First-principles data

- Zn3CuO4 (space group P-43m): mBEEF formation energy from the elements -1.28 eV per atom
- Ca2PtRhSi2 (space group P2_1/m), +1.5% equibiaxial strain in (001): PET-OMat-S (machine-learned potential) total energy per atom referenced to zero strain 3.246 meV/atom, direction-averaged in-plane stress σip (positive for tension) 1.654 GPa